PBE0-D3(BJ) predicts that the gas-phase reaction PdCl2(PMe3)2 → PdCl2(PMe3) + PMe3 has a Pd-P bond length to the leaving ligand in the reactant of 2.304 Å, a cumulative Wiberg-Mayer bond order of the leaving ligand to the remaining fragment of 0.48, a relaxed force constant of the cleaved bond, before cleavage of 144 N/m, a Q_Bader(L), L = leaving ligand, reactant geometry of 0.41 e and an electronic dissociation energy to unrelaxed fragments of 213 kJ/mol.